Simulation summary

## defect chalcopyrite zinc aluminum telluride, antisite Te on the Zn sublattice
HSE results
remark: further charges may be stable
transition level above valence band (+2/+1): 0.15 eV
transition level below conduction band (+2/+1): 2.29 eV
transition level above valence band (+1/0): 0.54 eV
transition level below conduction band (+1/0): 1.90 eV
transition level above valence band (0/-2): 1.54 eV
transition level below conduction band (0/-2): 0.90 eV

## barium hexafluoronickelate(IV) (R-3m)
r²SCAN results
volume: 13 Å³/atom

## yttrium platinum borocarbide (101) surface (I4/mmm), terminated by a half layer of Y, with Pt beneath
r²SCAN results
work function: 3.1 eV

## Na2 O7 P2 Pd1 (C2/c), interstitial H
r²SCAN with HSE06 band edges results
emission width at 300 K (hole capture at charge 0): 0.71 eV

## PN2H (P212121), (010) surface, ending in H over N and N, from the bulk band edges
r²SCAN results
electron affinity: 2.2 eV

## Ba2 O8 Sn3 (100) surface (C2/m), Ba-terminated, with O beneath
r²SCAN results
outer atoms move out from slab middle (Ba): -0.26 Å

## Nd3ReO7 (Cmcm), (001) surface, ending in half a plane of NdRe over 2 O
r²SCAN results
remark: 4f moments left out
moment within spheres of topmost atoms (Re): 0.69 μB

## Al2 Ga1 N3 (Cc), Mg substituting for Ga, in the growth regime where the defect forms most readily
r²SCAN with HSE06 band edges results
remark: further charges may be stable
formation energy with Fermi level at valence band top (charge 0): 2.14 eV
formation energy with Fermi level at valence band top (charge -1): 3.13 eV

## GeSiS4 (I-4), Al on Si's site
r²SCAN with HSE06 band edges results
remark: further charges may be stable
unpaired electrons (charge +1): 0.00
unpaired electrons (charge 0): 1
unpaired electrons (charge -1): 0.00

## Sc4BiSb3 (I4/mmm), neutral Sb vacancy, site 4d at 0 0.5 0.25, Sb-rich
r²SCAN+rVV10 results
defect formation energy: 3.5 eV

## Cl1 Pu1 Te1 (P2<sub>1</sub>/m)
r²SCAN+rVV10 results
net moment: 0.0 μB/atom

## Ag1 Ce5 Sn3 (0001) surface (P6<sub>3</sub>/mcm), terminated by a half layer of Ce<sub>2</sub>Ag, with Ce<sub>3</sub>Sn<sub>3</sub> beneath
r²SCAN results
surface energy: 0.8 J/m2